Simulation summary

## carbon, ultrathin sheet, uniaxial Δa/a0 = -1.5%, with a the shortest lattice vector
LCBOP (force field) results
energy relative to the unstrained cell: 5.961 meV/atom
uniaxial stress, positive in tension: -4.923 N/m

## Ti2S3Se, ultrathin sheet, uniaxial Δa/a0 = +1%, with a the shortest lattice vector
GFN1-xTB (tight binding) results
energy relative to the unstrained cell: 0.465 meV/atom
uniaxial stress, positive in tension: 0.470 N/m

## In2NP in R3m, no. 160, (0001) plane strained biaxially by -1%
PET-OMAD-S (machine-learned potential) results
energy relative to the unstrained cell: 1.880 meV/atom
mean in-plane stress, positive in tension: -1.531 GPa

## cubic perovskite barium titanate, (110) plane strained biaxially by -0.75%
PET-OMat-S (machine-learned potential) results
energy relative to the unstrained cell: 1.606 meV/atom
mean in-plane stress, positive in tension: -2.659 GPa

## Sc3Al2N5 in R-3m, no. 166, uniaxial strain ∥ [0001]: -1.5%
PET-MAD-S 1.6 (machine-learned potential) results
energy relative to the unstrained cell: 3.493 meV/atom
uniaxial stress, positive in tension: -7.471 GPa

## CdHg3Se2Te2 in Pm, -3.6% biaxial strain in the (001) plane, other dimensions held
Stillinger-Weber (force field) results
energy relative to the unstrained cell: 26.52 meV/atom
mean in-plane stress, positive in tension: -3.971 GPa

## Ga2TeSe in P-3m1, no. 164, ε_biax = +2% in the (0001) plane, all other strains zero
PBE+D3(BJ) results
energy relative to the unstrained cell: 6.080 meV/atom
mean in-plane stress, positive in tension: 1.849 GPa

## hexagonal lanthanum oxide, shear strain of +2.25% between the [1-100] and [11-20] directions
PET-OMAD-S (machine-learned potential) results
energy relative to the unstrained cell: 3.328 meV/atom
shear stress: 2.857 GPa

## InGa3SeS3 in P3m1, no. 156, uniaxial strain ∥ [0001]: -2%
PBEsol+D3(BJ) results
energy relative to the unstrained cell: 1.831 meV/atom
uniaxial stress, positive in tension: -1.237 GPa

## Zr4Co7Ge6 in Im-3m, no. 229, ε_biax = +3.6% in the (111) plane, all other strains zero
SevenNet-0 (machine-learned potential) results
energy relative to the unstrained cell: 34.94 meV/atom
mean in-plane stress, positive in tension: 9.870 GPa

## Y2Sc3AlN6 in P3m1, no. 156, (0001) plane strained biaxially by +1%
DFT-LDA results
energy relative to the unstrained cell: 3.134 meV/atom
mean in-plane stress, positive in tension: 4.494 GPa

## Ga3SbS4 in I4/mmm, no. 139, (001) plane strained biaxially by -4.5%
r2SCAN meta-GGA results
energy relative to the unstrained cell: 39.52 meV/atom
mean in-plane stress, positive in tension: -6.274 GPa